{"compound": "monoclinic ZnNi12O6(OH)10F4", "space_group": "C2/m, monoclinic", "method": "r²SCAN+U", "remark": "the magnetic order is undecided", "net spin moment [μB per atom]": 0.19}
{"compound": "rhombohedral yttrium magnesium nickel oxide (Y2MgNiO6)", "space_group": "R-3, rhombohedral", "method": "r²SCAN+U", "calculated direct band gap [eV]": 2.33}
{"compound": "triclinic gadolinium copper hafnium oxide (Gd7Cu16HfO32)", "space_group": "P1, triclinic", "method": "r²SCAN+U", "K_0 [GPa]": 175}
{"compound": "hexagonal scandium hafnium silicide (Sc3Hf2Si3)", "space_group": "P63/mcm, hexagonal", "system": "(0001) face", "method": "DFT (r2SCAN)", "surface energy [J m-2]": 1.69}
{"compound": "tetragonal magnesium nickel oxide (Mg7NiO8)", "space_group": "P4/mmm, tetragonal", "system": "(1 0 0) face", "method": "r²SCAN+U", "surface energy [J m-2]": 1.10}
{"compound": "NiPd3", "space_group": "P4/nmm", "method": "DFT (r2SCAN)", "modulus of rigidity [GPa]": 63, "Young's modulus E [GPa]": 171}
{"compound": "tetragonal scandium zirconium nitride (ScZr11N16)", "space_group": "P-4, tetragonal", "method": "DFT (r2SCAN)", "average volume per atom [Å³ per atom]": 11.1}
{"compound": "monoclinic potassium zinc hydride (KZnH3)", "space_group": "C2/c, monoclinic", "method": "DFT (r2SCAN)", "calculated band gap [eV]": 4.62}
{"compound": "monoclinic LiBa4NiW2O12", "space_group": "C2/m, monoclinic", "method": "r²SCAN+U", "remark": "the magnetic order is undecided", "net spin moment [μB per atom]": 0.00}
{"compound": "orthorhombic UGe7V8O32", "space_group": "Fmm2, orthorhombic", "method": "r²SCAN+U", "remark": "the magnetic order is undecided", "net spin moment [μB per atom]": 0.21}
{"compound": "Cs2In2Sb2As", "space_group": "P21/c", "method": "r²SCAN+rVV10", "K_0 [GPa]": 21}
{"compound": "monoclinic palladium titanium tantalum oxide (Pd3Ti2Ta2O12)", "space_group": "C2/m, monoclinic", "system": "(1 0 -1) face", "method": "r²SCAN+U", "remark": "may be polar", "surface energy [J m-2]": 1.21}
{"compound": "orthorhombic iron cobalt phosphide (FeCoP)", "space_group": "Pnma, orthorhombic", "system": "(2 1 0) face", "method": "DFT (r2SCAN)", "surface energy [J m-2]": 1.65}
{"compound": "monoclinic LiTi16Ta5C14O9", "space_group": "Cm, monoclinic", "method": "DFT (r2SCAN)", "average volume per atom [Å³ per atom]": 10.8}
{"compound": "monoclinic (H3O)UO2(HSeO3)(SeO4)", "space_group": "P21/c, monoclinic", "method": "r²SCAN+D4", "net spin moment [μB per atom]": 0.00}
{"compound": "tetragonal ordered Ta2W9Sb0.5P0.5", "space_group": "P4mm, tetragonal", "method": "DFT (r2SCAN)", "calculated band gap [eV]": 0.00}
{"compound": "orthorhombic lanthanum iridium silicide (La2IrSi3)", "space_group": "Fddd, orthorhombic", "method": "r²SCAN+rVV10", "net spin moment [μB per atom]": 0.00}
{"compound": "rhombohedral silver zinc tin oxide (Ag4Zn4Sn3O12)", "space_group": "R3m, rhombohedral", "method": "hybrid DFT (HSE06)", "calculated band gap [eV]": 1.78}
{"compound": "monoclinic Li2CO3·H2O(0 0 1) surface", "space_group": "C2/c, monoclinic", "method": "HSE06, as a correction to r²SCAN+rVV10", "ionization energy I from DFT-HSE06 [eV]": 7.14, "electron affinity χ of the lowest-energy surface calculated with HSE06 [eV]": 0.29}
{"compound": "orthorhombic MgGaBO4", "space_group": "Imma, orthorhombic", "method": "hybrid DFT (HSE06)", "calculated direct band gap [eV]": 5.29}
{"compound": "orthorhombic nickel phosphide (NiP2)", "space_group": "Pnnm, orthorhombic", "expt.": "NiP2 (C2/c): formation enthalpy -129.3 kJ/mol (298 K, relative to white phosphorus)", "method": "OFR2", "ΔH_f [eV per atom]": -0.45}
{"compound": "tetragonal strontium lead molybdenum oxide (SrPbMo2O8)", "space_group": "I-4, tetragonal", "system": "(1 0 0) face", "method": "r²SCAN+rVV10", "surface energy [J m-2]": 0.88}
{"compound": "NaLi3TiTeSe3", "space_group": "P21", "system": "(100) surface", "method": "r²SCAN+rVV10", "surface energy [J m-2]": 0.28}
{"compound": "Na2Ca6Mn8H3Si15BO45", "space_group": "P1", "system": "(110) surface", "method": "r²SCAN+U", "surface energy [J m-2]": 0.83}